Computed values

At the r2SCAN with HSE06 band edges level, ZrGe2 on InGaAs2(110) (remark: this method failed a lab check: a barrier's change between two contacts on one III–V crystal; this method failed a lab check: a barrier's change between two nitrides or other such compounds on Si or Ge) shows an electron barrier of -0.16 eV and a hole barrier of 0.68 eV.

According to r2SCAN+rVV10 with dielectric-dependent hybrid r2SCAN band edges, P-4m2 InGaP2(100) [zincblende (110)] on I-42d CdSnP2(110) (remark: not checked against measurements) has a valence offset (film less substrate) of -0.07 eV and a conduction offset (film less substrate) of 0.54 eV.